Relaxed structures from a DFT study of Cu on Hf's site at the coherent twin boundary through the cations on (111) in HfN (Fm-3m)

They can include metastable forms and reference structures, such as a clean host or a free molecule. Learned potentials proposed many of the starting structures, and made any amorphous part.

A guest at one site (CuHf125N126), relaxed in r2SCAN:
252
Lattice="9.6 0 0 -4.8 8.3139 0 0 0 36.7369" pbc="T T T"
Hf 1.6 0.924 1.245
Hf 8.001 0.929 1.25
Hf 6.4 3.695 1.248
Hf 1.601 6.467 1.237
Hf 4.805 6.465 1.25
Hf 4.8 0.929 1.25
Hf -0.004 3.692 1.25
Hf 3.205 3.692 1.25
Hf -1.605 6.464 1.25
N 6.4 1.845 2.547
N -1.597 4.62 2.548
N 1.6 4.615 2.541
N 4.798 4.62 2.547
N -0.003 7.392 2.541
N 3.203 7.392 2.541
N 0.004 1.846 2.556
N 3.196 1.845 2.554
N -3.2 7.394 2.556
Hf 3.197 5.544 3.847
Hf 1.6 8.31 3.847
Hf 0.001 0 3.861
Hf 3.199 0.001 3.862
Hf 1.601 2.77 3.862
Hf 4.806 2.775 3.853
Hf 7.993 2.775 3.852
Hf 0.004 5.545 3.851
Hf 6.4 5.534 3.852
N 1.604 6.469 5.135
N 1.599 0.923 5.188
N 4.788 0.934 5.182
N 8.012 0.935 5.183
N -0.005 3.679 5.183
N 3.203 3.68 5.182
N 6.401 3.695 5.186
N -1.617 6.471 5.183
N 4.816 6.471 5.183
Hf 1.599 4.652 6.442
Hf 0.028 7.373 6.442
Hf 3.171 7.373 6.442
Hf 0.024 1.839 6.52
Hf 3.174 1.833 6.524
Hf 6.398 1.845 6.471
Hf -1.598 4.62 6.476
Hf 4.797 4.618 6.471
Hf -3.195 7.415 6.52
N -1.589 2.765 7.743
N 1.608 2.838 7.702
N 4.783 2.761 7.745
N -0.002 5.542 7.736
N 3.198 5.543 7.735
N -3.2 5.555 7.743
N -1.538 8.288 7.702
N 1.6 8.312 7.735
N 4.74 8.279 7.701
Cu 1.369 0.791 9.121
Hf 4.794 0.888 9.121
Hf 7.989 0.896 9.121
Hf 0.034 3.699 9.121
Hf 3.166 3.708 9.121
Hf 6.396 3.693 9.121
Hf -1.58 6.494 9.121
Hf 1.594 6.463 9.121
Hf 4.771 6.471 9.121
N -1.589 2.765 10.5
N 1.608 2.838 10.54
N 4.783 2.761 10.497
N -0.002 5.542 10.506
N 3.198 5.543 10.507
N -3.2 5.555 10.5
N -1.538 8.288 10.54
N 1.6 8.312 10.507
N 4.74 8.279 10.541
Hf 0.024 1.839 11.723
Hf 3.174 1.833 11.718
Hf -3.195 7.415 11.723
Hf 6.398 1.845 11.771
Hf -1.598 4.62 11.767
Hf 4.797 4.618 11.771
Hf 1.599 4.652 11.801
Hf 0.028 7.373 11.801
Hf 3.171 7.373 11.8
N 1.599 0.923 13.055
N 4.788 0.934 13.06
N 8.012 0.935 13.059
N -0.005 3.679 13.06
N 3.203 3.68 13.06
N 6.401 3.695 13.056
N -1.617 6.471 13.06
N 1.604 6.469 13.108
N 4.816 6.471 13.059
Hf 0.001 0 14.381
Hf 3.199 0.001 14.381
Hf 1.601 2.77 14.381
Hf 4.806 2.775 14.389
Hf 7.993 2.775 14.39
Hf 0.004 5.545 14.392
Hf 3.197 5.544 14.395
Hf 6.4 5.534 14.39
Hf 1.6 8.31 14.395
N 0.004 1.846 15.686
N 3.196 1.845 15.688
N 6.4 1.845 15.695
N -1.597 4.62 15.695
N 1.6 4.615 15.702
N 4.798 4.62 15.695
N -3.2 7.394 15.686
N -0.003 7.392 15.702
N 3.203 7.392 15.701
Hf 1.6 0.924 16.998
Hf 4.8 0.929 16.992
Hf 8.001 0.929 16.993
Hf -0.004 3.692 16.992
Hf 3.205 3.692 16.992
Hf 6.4 3.695 16.994
Hf -1.605 6.464 16.992
Hf 1.601 6.467 17.006
Hf 4.805 6.465 16.993
N 6.4 0.001 18.302
N -1.601 2.772 18.307
N 1.601 2.775 18.3
N 4.801 2.772 18.308
N -3.2 5.542 18.307
N -0.001 5.542 18.301
N 3.201 5.542 18.302
N -1.597 8.313 18.3
N 4.797 8.312 18.301
Hf 0.002 1.847 19.611
Hf 3.198 1.846 19.612
Hf 6.4 1.844 19.612
Hf -1.596 4.621 19.612
Hf 1.6 4.619 19.615
Hf 4.797 4.621 19.612
Hf -3.2 7.393 19.611
Hf 0 7.39 19.615
Hf 3.2 7.39 19.615
N 1.6 0.924 20.914
N 4.799 0.926 20.909
N 8.002 0.926 20.91
N -0.001 3.693 20.91
N 3.201 3.693 20.909
N 6.4 3.695 20.904
N -1.603 6.467 20.91
N 1.6 6.467 20.909
N 4.803 6.467 20.91
Hf 6.4 -0.001 22.214
Hf 1.6 2.774 22.213
Hf 4.802 2.773 22.216
Hf 7.998 2.772 22.216
Hf 0.001 5.543 22.214
Hf 3.199 5.543 22.214
Hf 6.4 5.54 22.216
Hf -1.597 8.313 22.213
Hf 4.798 8.312 22.213
N 0.003 1.846 23.546
N 3.197 1.846 23.547
N 6.4 1.846 23.546
N -1.598 4.62 23.546
N 1.6 4.618 23.549
N 4.799 4.62 23.546
N -3.2 7.393 23.546
N -0.001 7.39 23.549
N 3.201 7.391 23.548
Hf 1.6 0.924 24.843
Hf 4.802 0.925 24.838
Hf 7.998 0.925 24.838
Hf -0.002 3.696 24.839
Hf 3.202 3.696 24.838
Hf 6.4 3.695 24.835
Hf -1.6 6.464 24.839
Hf 1.6 6.466 24.837
Hf 4.8 6.464 24.838
N 0 0 26.098
N 3.2 0 26.097
N 6.4 -0.001 26.099
N -1.601 2.772 26.099
N 1.6 2.772 26.097
N 4.801 2.772 26.099
N -3.2 5.542 26.099
N 0 5.543 26.098
N 3.2 5.543 26.099
Hf -0.001 1.848 27.49
Hf 3.201 1.848 27.49
Hf 6.4 1.847 27.49
Hf -1.599 4.619 27.49
Hf 1.6 4.619 27.49
Hf 4.799 4.619 27.49
Hf -3.2 7.389 27.49
Hf 0 7.39 27.49
Hf 3.2 7.39 27.49
N 0 0 28.882
N 3.2 0 28.882
N 6.4 -0.001 28.881
N -1.601 2.772 28.88
N 1.6 2.772 28.882
N 4.801 2.772 28.88
N -3.2 5.542 28.88
N 0 5.543 28.881
N 3.2 5.543 28.881
Hf 1.6 0.924 30.137
Hf 4.802 0.925 30.141
Hf 7.998 0.925 30.141
Hf -0.002 3.696 30.14
Hf 3.202 3.696 30.141
Hf 6.4 3.695 30.144
Hf -1.6 6.464 30.14
Hf 1.6 6.466 30.143
Hf 4.8 6.464 30.141
N 0.003 1.846 31.433
N 3.197 1.846 31.433
N 6.4 1.846 31.434
N -1.598 4.62 31.434
N 1.6 4.618 31.43
N 4.799 4.62 31.434
N -3.2 7.393 31.433
N -0.001 7.39 31.43
N 3.201 7.391 31.431
Hf 6.4 -0.001 32.765
Hf 1.6 2.774 32.767
Hf 4.802 2.773 32.763
Hf 7.998 2.772 32.763
Hf 0.001 5.543 32.766
Hf 3.199 5.543 32.765
Hf 6.4 5.54 32.763
Hf -1.597 8.313 32.767
Hf 4.798 8.312 32.766
N 1.6 0.924 34.066
N 4.799 0.926 34.07
N 8.002 0.926 34.069
N -0.001 3.693 34.069
N 3.201 3.693 34.07
N 6.4 3.695 34.075
N -1.603 6.467 34.069
N 1.6 6.467 34.071
N 4.803 6.467 34.069
Hf 0.002 1.847 35.368
Hf 3.198 1.846 35.367
Hf 6.4 1.844 35.368
Hf -1.596 4.621 35.368
Hf 1.6 4.619 35.365
Hf 4.797 4.621 35.368
Hf -3.2 7.393 35.368
Hf 0 7.39 35.365
Hf 3.2 7.39 35.365
N 6.4 0.001 36.678
N -1.601 2.772 36.672
N 1.601 2.775 36.679
N 4.801 2.772 36.672
N -3.2 5.542 36.672
N -0.001 5.542 36.678
N 3.201 5.542 36.678
N -1.597 8.313 36.679
N 4.797 8.312 36.678

A guest at one site (CuHf125N126), relaxed in r2SCAN:
252
Lattice="9.6 0 0 -4.8 8.3139 0 0 0 36.7369" pbc="T T T"
Hf 1.599 0.923 1.245
Hf 4.799 0.928 1.25
Hf 3.203 3.692 1.25
Hf 6.399 3.695 1.248
Hf 1.599 6.466 1.237
Hf 7.999 0.929 1.25
Hf -0.005 3.691 1.25
Hf -1.606 6.464 1.25
Hf 4.804 6.463 1.25
N 6.399 1.845 2.548
N -1.599 4.619 2.548
N 1.599 4.614 2.541
N 4.797 4.62 2.548
N -0.005 7.392 2.541
N 3.202 7.391 2.541
N 0.004 1.844 2.555
N 3.196 1.845 2.556
N -3.201 7.395 2.555
Hf 0.003 5.544 3.845
Hf 3.195 5.544 3.848
Hf 1.598 8.309 3.848
Hf -0.001 0 3.861
Hf 3.198 -0.001 3.862
Hf 1.599 2.77 3.862
Hf 4.807 2.775 3.852
Hf 7.994 2.775 3.852
Hf 6.4 5.536 3.852
N 1.593 6.462 5.136
N 1.601 0.924 5.188
N 4.788 0.936 5.183
N 8.011 0.935 5.181
N -0.004 3.68 5.183
N 3.204 3.678 5.183
N 6.4 3.695 5.186
N -1.615 6.471 5.183
N 4.815 6.471 5.181
Hf 1.601 4.649 6.444
Hf 0.027 7.376 6.444
Hf 3.171 7.373 6.44
Hf 0.022 1.827 6.525
Hf 3.182 1.837 6.518
Hf 6.403 1.846 6.474
Hf -1.597 4.62 6.47
Hf 4.801 4.622 6.474
Hf -3.207 7.42 6.525
N -1.583 2.763 7.744
N 1.586 2.836 7.704
N 4.798 2.77 7.74
N 0.002 5.544 7.734
N 3.2 5.545 7.735
N -3.199 5.561 7.744
N -1.551 8.269 7.704
N 1.602 8.313 7.735
N 4.735 8.276 7.697
Hf 4.812 0.902 9.121
Hf 8.013 0.886 9.121
Cu 1.984 1.145 9.121
Hf 0.025 3.716 9.121
Hf 3.187 3.717 9.121
Hf 6.408 3.7 9.121
Hf -1.57 6.478 9.121
Hf 1.604 6.469 9.121
Hf 4.774 6.496 9.121
N -1.583 2.763 10.499
N 1.586 2.836 10.538
N 4.798 2.77 10.503
N 0.002 5.544 10.508
N 3.2 5.545 10.507
N -3.199 5.561 10.499
N -1.551 8.269 10.538
N 1.602 8.313 10.507
N 4.735 8.276 10.545
Hf 0.022 1.827 11.717
Hf 3.182 1.837 11.725
Hf -3.207 7.42 11.717
Hf 6.403 1.846 11.768
Hf -1.597 4.62 11.772
Hf 1.601 4.649 11.798
Hf 4.801 4.622 11.768
Hf 0.027 7.376 11.798
Hf 3.171 7.373 11.802
N 1.601 0.924 13.054
N 4.788 0.936 13.059
N 8.011 0.935 13.061
N -0.004 3.68 13.06
N 3.204 3.678 13.059
N 6.4 3.695 13.057
N -1.615 6.471 13.06
N 1.593 6.462 13.107
N 4.815 6.471 13.061
Hf -0.001 0 14.382
Hf 3.198 -0.001 14.38
Hf 1.599 2.77 14.38
Hf 4.807 2.775 14.39
Hf 7.994 2.775 14.39
Hf 0.003 5.544 14.397
Hf 3.195 5.544 14.394
Hf 6.4 5.536 14.39
Hf 1.598 8.309 14.394
N 0.004 1.844 15.687
N 3.196 1.845 15.686
N 6.399 1.845 15.695
N -1.599 4.619 15.695
N 1.599 4.614 15.702
N 4.797 4.62 15.695
N -3.201 7.395 15.687
N -0.005 7.392 15.702
N 3.202 7.391 15.702
Hf 1.599 0.923 16.998
Hf 4.799 0.928 16.993
Hf 7.999 0.929 16.992
Hf -0.005 3.691 16.992
Hf 3.203 3.692 16.993
Hf 6.399 3.695 16.994
Hf -1.606 6.464 16.992
Hf 1.599 6.466 17.005
Hf 4.804 6.463 16.992
N 6.4 0 18.301
N 1.599 2.774 18.301
N 4.8 2.771 18.307
N 7.999 2.771 18.308
N -0.002 5.542 18.302
N 3.2 5.542 18.301
N 6.399 5.542 18.308
N -1.598 8.312 18.301
N 4.796 8.312 18.3
Hf 0.002 1.846 19.612
Hf 3.197 1.846 19.611
Hf 6.399 1.843 19.612
Hf -1.598 4.62 19.612
Hf 1.6 4.618 19.615
Hf 4.796 4.62 19.612
Hf -3.201 7.393 19.612
Hf -0.001 7.39 19.615
Hf 3.199 7.39 19.614
N 1.599 0.923 20.914
N 4.798 0.925 20.91
N 8 0.926 20.91
N -0.002 3.693 20.91
N 3.2 3.692 20.91
N 6.399 3.695 20.905
N -1.603 6.466 20.91
N 1.599 6.466 20.908
N 4.802 6.466 20.91
Hf 1.599 2.774 22.213
Hf 4.801 2.772 22.216
Hf 7.997 2.772 22.216
Hf 0 5.543 22.214
Hf 3.198 5.543 22.214
Hf 6.399 5.54 22.216
Hf -1.599 8.312 22.213
Hf 1.6 8.312 22.214
Hf 4.796 8.312 22.213
N 0.002 1.845 23.547
N 3.196 1.845 23.547
N 6.399 1.845 23.545
N -1.6 4.619 23.546
N 1.6 4.617 23.548
N 4.798 4.619 23.545
N -3.201 7.393 23.547
N -0.002 7.391 23.548
N 3.2 7.39 23.549
Hf 1.599 0.923 24.843
Hf 4.801 0.925 24.839
Hf 7.997 0.925 24.838
Hf -0.003 3.696 24.838
Hf 3.201 3.696 24.839
Hf 6.399 3.695 24.835
Hf -1.601 6.463 24.838
Hf 1.599 6.466 24.836
Hf 4.799 6.464 24.838
N 3.2 -0.001 26.097
N 9.599 -0.001 26.097
N 1.599 2.771 26.097
N 4.8 2.771 26.099
N 7.999 2.771 26.099
N 0 5.542 26.099
N 3.199 5.542 26.099
N 6.399 5.542 26.099
N 1.599 8.313 26.099
Hf -0.001 1.848 27.49
Hf 3.2 1.848 27.49
Hf 6.399 1.846 27.49
Hf -1.6 4.619 27.49
Hf 1.599 4.619 27.49
Hf 4.799 4.619 27.49
Hf -3.201 7.389 27.49
Hf 0 7.39 27.49
Hf 3.199 7.389 27.49
N 3.2 -0.001 28.882
N 9.599 -0.001 28.882
N 1.599 2.771 28.882
N 4.8 2.771 28.88
N 7.999 2.771 28.88
N 0 5.542 28.88
N 3.199 5.542 28.881
N 6.399 5.542 28.88
N 1.599 8.313 28.881
Hf 1.599 0.923 30.137
Hf 4.801 0.925 30.14
Hf 7.997 0.925 30.141
Hf -0.003 3.696 30.141
Hf 3.201 3.696 30.14
Hf 6.399 3.695 30.144
Hf -1.601 6.463 30.141
Hf 1.599 6.466 30.143
Hf 4.799 6.464 30.141
N 0.002 1.845 31.433
N 3.196 1.845 31.433
N 6.399 1.845 31.434
N -1.6 4.619 31.434
N 1.6 4.617 31.431
N 4.798 4.619 31.434
N -3.201 7.393 31.433
N -0.002 7.391 31.431
N 3.2 7.39 31.43
Hf 1.599 2.774 32.767
Hf 4.801 2.772 32.764
Hf 7.997 2.772 32.763
Hf 0 5.543 32.765
Hf 3.198 5.543 32.765
Hf 6.399 5.54 32.763
Hf -1.599 8.312 32.767
Hf 1.6 8.312 32.765
Hf 4.796 8.312 32.767
N 1.599 0.923 34.066
N 4.798 0.925 34.069
N 8 0.926 34.07
N -0.002 3.693 34.07
N 3.2 3.692 34.069
N 6.399 3.695 34.075
N -1.603 6.466 34.07
N 1.599 6.466 34.071
N 4.802 6.466 34.07
Hf 0.002 1.846 35.367
Hf 3.197 1.846 35.368
Hf 6.399 1.843 35.368
Hf -1.598 4.62 35.367
Hf 1.6 4.618 35.364
Hf 4.796 4.62 35.368
Hf -3.201 7.393 35.367
Hf -0.001 7.39 35.364
Hf 3.199 7.39 35.365
N 6.4 0 36.678
N 1.599 2.774 36.679
N 4.8 2.771 36.672
N 7.999 2.771 36.672
N -0.002 5.542 36.677
N 3.2 5.542 36.678
N 6.399 5.542 36.672
N -1.598 8.312 36.679
N 4.796 8.312 36.679

A guest at one site (CuHf125N126), relaxed in r2SCAN with forces of up to 0.11 eV/Å left:
252
Lattice="9.6 0 0 -4.8 8.3139 0 0 0 36.7369" pbc="T T T"
Hf 1.6 0.924 1.244
Hf 4.8 0.93 1.249
Hf 8.001 0.93 1.249
Hf -0.005 3.691 1.249
Hf 3.205 3.691 1.249
Hf 6.4 3.695 1.245
Hf -1.606 6.464 1.249
Hf 1.6 6.466 1.237
Hf 4.806 6.464 1.249
N 6.4 1.846 2.547
N -1.598 4.62 2.547
N 1.6 4.613 2.538
N 4.798 4.62 2.547
N -0.005 7.393 2.538
N 3.205 7.393 2.538
N 0.005 1.845 2.555
N 3.195 1.845 2.555
N -3.2 7.396 2.555
Hf 0.005 5.546 3.843
Hf 3.195 5.546 3.843
Hf 1.6 8.308 3.843
Hf 3.201 0 3.858
Hf 9.599 0 3.858
Hf 1.6 2.772 3.858
Hf 4.806 2.775 3.85
Hf 7.994 2.775 3.85
Hf 6.4 5.536 3.85
N 1.6 6.466 5.128
N 1.6 0.924 5.182
N 4.788 0.935 5.179
N 8.012 0.935 5.179
N -0.004 3.679 5.179
N 3.204 3.679 5.179
N 6.4 3.695 5.182
N -1.616 6.471 5.179
N 4.816 6.471 5.179
Hf 1.6 4.652 6.438
Hf 0.029 7.373 6.438
Hf 3.171 7.373 6.438
Hf 0.031 1.83 6.529
Hf 3.169 1.83 6.529
Hf 6.4 1.846 6.471
Hf -1.599 4.62 6.471
Hf 4.799 4.62 6.471
Hf -3.2 7.426 6.529
N 6.4 0 7.732
N -1.588 2.764 7.74
N 1.6 2.841 7.692
N 4.788 2.764 7.74
N 0 5.543 7.732
N 3.2 5.543 7.732
N -3.2 5.557 7.74
N -1.54 8.279 7.692
N 4.74 8.279 7.692
Hf 4.795 0.891 9.111
Hf 8.005 0.891 9.111
Hf 0.031 3.707 9.111
Hf 3.169 3.707 9.111
Hf 6.4 3.695 9.121
Hf -1.574 6.487 9.111
Hf 1.6 6.466 9.118
Hf 4.774 6.487 9.111
Cu 1.6 0.924 9.528
N 6.4 0 10.505
N -1.583 2.762 10.495
N 1.6 2.835 10.527
N 4.783 2.762 10.495
N 0 5.542 10.505
N 3.2 5.542 10.505
N -3.2 5.562 10.495
N -1.545 8.282 10.527
N 4.745 8.282 10.527
Hf 0.01 1.842 11.749
Hf 3.19 1.842 11.749
Hf -3.2 7.401 11.749
Hf 6.4 1.846 11.769
Hf -1.599 4.62 11.769
Hf 4.799 4.62 11.769
Hf 1.6 4.651 11.8
Hf 0.027 7.374 11.8
Hf 3.173 7.374 11.8
N 1.6 0.924 13.058
N 4.789 0.933 13.061
N 8.011 0.933 13.061
N -0.002 3.681 13.061
N 3.202 3.681 13.061
N 6.4 3.695 13.056
N -1.613 6.471 13.061
N 1.6 6.466 13.101
N 4.813 6.471 13.061
Hf 0.003 0.001 14.385
Hf 3.197 0.001 14.385
Hf 1.6 2.768 14.385
Hf 4.808 2.776 14.391
Hf 7.992 2.776 14.391
Hf 0.002 5.544 14.389
Hf 3.198 5.544 14.389
Hf 6.4 5.533 14.391
Hf 1.6 8.312 14.389
N 0.002 1.847 15.691
N 3.198 1.847 15.691
N 6.4 1.844 15.699
N -1.597 4.621 15.699
N 1.6 4.618 15.702
N 4.797 4.621 15.699
N -3.2 7.392 15.691
N -0.001 7.391 15.702
N 3.201 7.391 15.702
Hf 1.6 0.924 17.001
Hf 4.799 0.928 16.995
Hf 8.001 0.928 16.995
Hf -0.003 3.692 16.995
Hf 3.203 3.692 16.995
Hf 6.4 3.695 16.995
Hf -1.604 6.465 16.995
Hf 1.6 6.466 17.008
Hf 4.804 6.465 16.995
N 6.4 0.002 18.302
N -1.601 2.772 18.308
N 1.6 2.774 18.303
N 4.801 2.772 18.308
N -3.2 5.541 18.308
N -0.002 5.542 18.302
N 3.202 5.542 18.302
N -1.598 8.313 18.303
N 4.798 8.313 18.303
Hf 0.002 1.847 19.612
Hf 3.198 1.847 19.612
Hf 6.4 1.844 19.613
Hf -1.597 4.621 19.613
Hf 1.6 4.619 19.614
Hf 4.797 4.621 19.613
Hf -3.2 7.392 19.612
Hf 0.001 7.39 19.614
Hf 3.199 7.39 19.614
N 1.6 0.924 20.914
N 4.798 0.925 20.911
N 8.002 0.925 20.911
N 0 3.693 20.911
N 3.2 3.693 20.911
N 6.4 3.695 20.905
N -1.602 6.467 20.911
N 1.6 6.466 20.911
N 4.802 6.467 20.911
Hf 6.4 0 22.216
Hf 1.6 2.774 22.216
Hf 4.802 2.773 22.218
Hf 7.998 2.773 22.218
Hf 0 5.543 22.216
Hf 3.2 5.543 22.216
Hf 6.4 5.54 22.218
Hf -1.598 8.312 22.216
Hf 4.798 8.312 22.216
N 0.003 1.846 23.547
N 3.198 1.846 23.547
N 6.4 1.846 23.547
N -1.598 4.62 23.547
N 1.6 4.618 23.549
N 4.798 4.62 23.547
N -3.2 7.393 23.547
N -0.001 7.39 23.549
N 3.201 7.39 23.549
Hf 1.6 0.924 24.842
Hf 4.801 0.925 24.838
Hf 7.999 0.925 24.838
Hf -0.002 3.696 24.838
Hf 3.202 3.696 24.838
Hf 6.4 3.695 24.834
Hf -1.601 6.465 24.838
Hf 1.6 6.466 24.837
Hf 4.801 6.465 24.838
N 0 0 26.099
N 3.2 0 26.099
N 6.4 0 26.099
N -1.601 2.772 26.1
N 1.6 2.772 26.099
N 4.801 2.772 26.1
N -3.2 5.542 26.1
N 0 5.543 26.099
N 3.2 5.543 26.099
Hf -0.001 1.848 27.491
Hf 3.201 1.848 27.491
Hf 6.4 1.847 27.491
Hf -1.599 4.619 27.491
Hf 1.6 4.619 27.491
Hf 4.799 4.619 27.491
Hf -3.2 7.389 27.491
Hf 0 7.39 27.491
Hf 3.2 7.39 27.491
N -0.001 0 28.883
N 3.201 0 28.883
N -1.601 2.772 28.881
N 1.6 2.772 28.883
N 4.801 2.772 28.881
N -3.2 5.542 28.881
N 0.001 5.543 28.881
N 3.199 5.543 28.881
N 1.6 8.313 28.881
Hf 1.6 0.924 30.135
Hf 4.802 0.925 30.139
Hf 7.998 0.925 30.139
Hf -0.002 3.696 30.139
Hf 3.202 3.696 30.139
Hf 6.4 3.695 30.143
Hf -1.6 6.464 30.139
Hf 1.6 6.466 30.141
Hf 4.8 6.464 30.139
N 0.004 1.845 31.432
N 3.196 1.845 31.432
N 6.4 1.846 31.433
N -1.598 4.62 31.433
N 1.6 4.617 31.43
N 4.798 4.62 31.433
N -3.2 7.394 31.432
N -0.001 7.391 31.43
N 3.202 7.391 31.43
Hf 1.6 2.774 32.767
Hf 4.802 2.772 32.763
Hf 7.998 2.772 32.763
Hf 0.001 5.543 32.766
Hf 3.199 5.543 32.766
Hf 6.4 5.54 32.763
Hf -1.597 8.312 32.767
Hf 1.6 8.312 32.766
Hf 4.797 8.312 32.767
N 1.6 0.924 34.064
N 4.799 0.927 34.068
N 8.001 0.927 34.068
N -0.002 3.693 34.068
N 3.202 3.693 34.068
N 6.4 3.695 34.074
N -1.603 6.466 34.068
N 1.6 6.466 34.07
N 4.803 6.466 34.068
Hf 0.003 1.846 35.366
Hf 3.197 1.846 35.366
Hf 6.4 1.844 35.367
Hf -1.597 4.621 35.367
Hf 1.6 4.618 35.361
Hf 4.797 4.621 35.367
Hf -3.2 7.393 35.366
Hf -0.001 7.391 35.361
Hf 3.201 7.391 35.361
N 6.4 0 36.676
N -1.6 2.771 36.669
N 1.6 2.775 36.677
N 4.8 2.771 36.669
N -3.2 5.542 36.669
N 0 5.542 36.676
N 3.2 5.542 36.676
N -1.597 8.312 36.677
N 4.797 8.312 36.677
